Calculated properties

At the PBEsol on rescaled r²SCAN geometries level, a suspended (111)-oriented film, 0.87 nm in thickness, of titanium disilicide (Fddd, No. 70) (with a the shortest axis and c the longest, 14 atomic layers, both faces Si-terminated and cut 0.28 Å above the next Si layer, with 4.4 H atoms/nm² adsorbed in an ordered layer on the top face, 300 K, current along [1-10]) (remark: not checked against measurements; for the clean film: partly reconstructed from the ideal cut) shows a fraction of the adsorbate-free film's ballistic conductance along the same lattice direction of 0.718.
According to rev-vdW-DF2, Cu(111) with one Cu atom 2.1 Å below the surface replaced by Sc (remark: this method missed its lab check on pure metals) has an E$_{f}$(Sc_Cu) with respect to solid Sc and Cu of -0.34 eV and an impurity segregation energy, E(this site) − E(same site type 4.1 Å deep) of -0.12 eV.
At the binary-encounter-Bethe (BEB) theory on G0W0 levels//ωB97X-D3(BJ) level, gaseous SiCl2(NEt2) (name: dichloro(diethylamido)silicon) (remark: not checked against measurements) shows a 50 eV total electron ionisation (EI) cross-section of 22.9 Å², a 70 eV total electron ionisation (EI) cross-section of 23.9 Å², a 100 eV total electron ionisation (EI) cross-section of 23.0 Å², a 200 eV total electron ionisation (EI) cross-section of 17.9 Å², a 500 eV total electron ionisation (EI) cross-section of 10.3 Å² and a 1000 eV total electron ionisation (EI) cross-section of 6.19 Å².
At the DD-PBE0 on HSE06 geometries level, the Bi$_{Si}$-V$_{Si}$ associate in diamond cubic elemental silicon (Fd-3m, No. 227) (charge -1, spin 1, about C3v symmetry, nucleus: Bi with 3 Si at 2.71 Å, part of the defect, 3.27 Å from the atom with the most spin) (remark: rough, as it's sensitive to the k-mesh; the isotropic part lacks core polarization) shows an A$_{iso}$(²⁰⁹Bi) of 4.67 MHz and an anisotropic ²⁰⁹Bi hyperfine constant b (A∥ = a + 2b) of 4.53 MHz.
At the B3LYP-D4/C-PCM level, intermediate II of the aqueous-phase cleavage of Si–Ge in SiH$_{2}$(OH)–GeH$_{3}$ (SiGe cluster) by OH⁻ together with N(CH$_{3}$)$_{4}$⁺ (3 further explicit waters, etchant at 1 mol/L, its parts already together, associative path; at this point: with the bond broken and a new group on the center) shows a d(Si–Ge) for the bond to the leaving group of 4.297 Å.
According to r²SCAN, interstitial O near the interface of amorphous HfO2 on amorphous SiO2 (1.3 Å into the amorphous HfO2 from interface 1, bonded to 3 Hf at charge +1, bonded to 1 Hf + 1 Si at charge -2) (remark: one site in one model; a metastable level in HSE06; includes a wider rearrangement of the stack; the defect moves or rebonds away from this site; not converged with the cell's size; its depth differs with its charge; the same calculation in HSE06 missed its lab check) has an ε(0/-1) − E$_{VBM}$, a-HfO$_{2}$ of 1.17 eV.
At the ωB97M-V/SMD//B3LYP-D4 level, the aqueous cleavage of the Si-C bond of Si(OH)3-C6H5 (a cluster model of a low-k film, as made or after a plasma) by water (3 further explicit waters, in pure water, direct path with no adduct) (remark: this method missed its lab check) shows a Gibbs energy change ΔG for forming the prereaction complex from the separated reactants at 25 °C of 7.0 kJ mol⁻¹, a ΔG$_{TS}$ relative to separated reactants, Si-O formation, Si-C rupture and transfer of 4 H, 25 °C of 165.6 kJ mol⁻¹ and a Gibbs energy ΔG of the post-reactive complex relative to the reactants at infinite separation (25 °C) of -82.7 kJ mol⁻¹.
At the RPBE on r²SCAN geometries level, the recoil ejection of Ga from the surface of clean In$_{0.5}$Ga$_{0.5}$As(110) (kick 25° from the outward normal at a random open azimuth to the Ga atom, which has 3 Ga-As bonds to the surface and lies 0.84 Å below the highest atom, 1.46 nm² cell at 0 K) (remark: not checked against measurements) shows a neutral Ga removal energy at frozen geometry of 4.95 eV.
At the RPBE on rescaled rev-vdW-DF2 geometries level, Ru(10-11) with one Ru atom 0.3 Å below the surface replaced by Ni (remark: the same calculation in rev-vdW-DF2 missed its lab check on pure metals) shows an E$_{sub}$ (Ni replacing Ru, vs. solid Ru and FM solid Ni) of -0.19 eV and an impurity segregation energy, E(this site) − E(same site type 4.4 Å deep) of -0.53 eV.
According to r²SCAN+rVV10//rev-vdW-DF2, the dissociation step cyclo[CH(O)CHCHCHCHCH]_ads → C$_{6}$H$_{6}$_ads + O_ads on the W(110) slab (remark: not checked against measurements) has a reaction energy for separately adsorbed reactants and products of -1.98 eV.
At the r²SCAN+rVV10 level, a surface Sn atom (bonded to 5 O, and to O of the adsorbate; 1.9 Å below the adsorbate-free surface's top heavy atom) beside the adsorbed product of the step OH* + EtOH → OEt* + H2O on SnO$_{2}$(110) (rutile), hydroxylated, with 4.7 terminal OH/nm² and 4.7 bridging OH/nm² (coverage 0.78 per nm²) (remark: the product may have lower forms) shows a shortest Sn–O bond of 2.07 Å, a length of the longest tin–oxygen bond of 2.09 Å and a Sn–O(ads) bond length of 2.02 Å.
At the HSE06 ΔSCF on r²SCAN+rVV10 geometries level, a surface O atom (bonded to 2 Zr, and to Ti of the adsorbate; 0.1 Å above the adsorbate-free surface's top heavy atom) beside intact adsorbed Ti(NMe2)4 on bare monoclinic ZrO2(-111) (coverage 0.75 per nm²) (remark: its lab check passed, but had no case like this) shows an O 1s binding energy (referenced to the vacuum level of the adsorbate-free surface, calibrated to one measured line) of 534.48 eV and a ΔBE(O 1s) vs. the substrate peak of -0.70 eV.
According to r²SCAN+rVV10 with HSE06 band edges, Sc on Ge's site in alpha-GeSe (Pnma) (remark: less sure for a partly filled d or f shell; this method missed its lab check) has a transition level (+/−) above E$_{v}$ of 1.23 eV and a transition level (+/−) below E$_{c}$ of 0.13 eV.
At the r²SCAN+rVV10 level, a top Hf atom (originally bonded to 4 O and 3 Cl) carrying 4 NH2 (the surface has 4 Cl fewer) on chlorinated m-HfO$_{2}$(-111) with 9.2 Cl/nm² (1.31 nm² cell) (remark: includes the strain of a crowded layer) shows a Bader charge of the Hf atom of 2.57 e, a total ligand charge from Bader analysis of -2.39 e, an outward relaxation of the Hf atom of 2.26 Å, a shortest surface bond of the Hf atom of 2.27 Å and a no. of Hf-surface bonds left of 1.
At the r²SCAN-D4//ωB97X-D3(BJ) level, the reactant complex of the gas-phase silylation Cu(iPr-amd) + SiHCl3 → Cu(SiCl3) + HiPr-amd (singlet; HiPr-amd: N,N'-diisopropylacetamidine, iPr-amd: N,N'-diisopropylacetamidinate) (remark: not checked against measurements) shows an enthalpy at 298 K with respect to the infinitely separated reactants of -129.8 kJ mol⁻¹.
At the rev-vdW-DF2 level, dissociation of adsorbed SiCl$_{4}$ into SiCl$_{3}$* and Cl* on the Co/Si-terminated (100) surface of CoSi at a Cp precoverage of 1.9 nm⁻² (1.56 nm² cell) (remark: this method missed its lab check on clean surfaces' barriers; any barrier to entering the layer is left out; DFT didn't follow the whole path) shows a transition-state energy referenced to the vapor-phase reactant of -0.34 eV.
According to r²SCAN+rVV10, the etch step (*Ge)2(*GeH)Ge• + Br2(g) → (*Ge)2(*GeH)GeBr + Br(g) (the dangling bond taking Br from Br2) on H/Ge(100)-(2×1) with H-Ge-Ge-H dimers (1.28 nm² cell) (remark: its k-points omit Γ, so the gap may be too wide) has a slab valence band maximum (VBM) including surface states, relative to vacuum, before reaction of -4.93 eV and a pre-reaction lowest unoccupied energy level of the slab with respect to vacuum of -4.18 eV.
According to r²SCAN on HSE06 geometries, the N$_{i}$ defect in B4 zinc monoxide (charge 0, spin 1/2, about Cs symmetry, nucleus: O with 4 Zn at 1.95 to 1.98 Å, 2.99 Å from the atom with the most spin, mean of 2 alike) has a C$_{Q}$(¹⁷O) of 1.15 MHz and a spin density integrated over the atom's Voronoi cell of 0.008 electrons.
According to RPBE + defect scattering theory, an added Ge atom in nickel disilicide (Fm-3m, No. 225) (having taken the site of one Si, which it pushed off) (remark: not checked against measurements; the real crystal may never be dilute in its defects; less reliable, as a host atom has left its site) has a Δρ$_{0}$/c in the dilute limit of 22.9 μΩ cm per at.%.
At the LDA level, (Ga, F) co-substituted perovskite SrZrO$_{3}$ (1 Ga on Zr sites and 1 F on O sites per 8 formula units) (lowest arrangement found, stress-free, space group P1, pseudocubic axes a ≤ b ≤ c, single domain at 0 K and fixed strain) (remark: not checked against measurements; the cell is polar, so this may be a frozen ferroelectric's response) shows a secant permittivity along c between ±1 MV/cm of 33.9, a polarization change ΔP from 0 to 1 MV/cm along the stiffer of the ±c directions of 2.90 μC cm⁻², an electrostatic energy density stored under a c-axis field of 1 MV/cm in the stiffer sense of 1.45 J/cm³, an electric polarisation induced by a 1 MV/cm field in the more polarisable sense of the c axis of 2.93 μC cm⁻² and a stored energy density W at E = 1 MV/cm (E ∥ c, softer sense) of 1.46 J/cm³.
At the ωB97M-V//ωB97X-D3(BJ) level, the reactant complex of the gas-phase protolysis B(CH3)3 + N2H4 → B(CH3)2(NHNH2) + CH4 (singlet) (remark: not checked against measurements) shows an enthalpy at 298 K with respect to the infinitely separated reactants of -72.9 kJ mol⁻¹.
According to LAK on r²SCAN geometries, a Zn atom (neighbours O at 1.91, 1.95 and 2.13 Å; H at 1.68 Å; nearest metal Zn at 2.85 Å; 1.68 Å from the defect) at an O vacancy holding one H (charge 0; as H on metal; the missing O was bonded to 1 In and 2 Zn; nearest metals Zn at 1.6 Å, Zn at 2.0 Å, In at 2.1 Å, Zn at 3.8 Å and In at 4.0 Å) in reduced-density amorphous InGaZnO$_{4}$ (ρ = 5.24 g cm⁻³) (remark: not checked against measurements; a learned potential made the glass; it may ionize in a larger cell; the isotropic part lacks core polarization; this form is never the stable one in HSE06) has an isotropic ⁶⁷Zn hyperfine coupling constant of 84.3 MHz, a principal value of A(⁶⁷Zn) with the smallest magnitude of 80.0 MHz, a ⁶⁷Zn hyperfine principal value (intermediate in magnitude) of 80.9 MHz and a principal value of A(⁶⁷Zn) with the largest magnitude of 92.1 MHz.
At the rev-vdW-DF2//r²SCAN+rVV10 level, the etch step (*N)2(*NH)Si(OH) + H2O(g) → (*N)(*NH)Si(OH)2 + *NH (H2O breaking the Si-N back bond (to *N), with a neighbouring group of the surface as the proton's relay) on β-Si$_{3}$N$_{4}$(0001) with 6.0 × 10¹⁴ OH/cm² and 6.0 × 10¹⁴ NH/cm² (1.50 nm² cell) (remark: r2SCAN+rVV10 missed its lab check on barriers; the saddle may be that of another motion; the surface is metastable, as it has a lower form) shows an E$_{a}$ (from the adsorbed state) of 1.90 eV, a TS energy relative to isolated reactants of 1.32 eV and a back-reaction barrier of 0.50 eV.
At the HSE06 level, a Si dangling bond back-bonded to three N atoms near the Si$_{3}$N$_{4}$/GaN(1-100) interface (5.0 Å into the amorphous Si3N4 from interface 2, total charge 0, reaction: Si• + H2 → Si-H + H) (remark: one path at one site in one model; the bonds that change differ from those named; an end point may not be fully relaxed; not checked against measurements) shows a ΔE$_{rxn}$ (separated reactants → separated products) of 0.78 eV.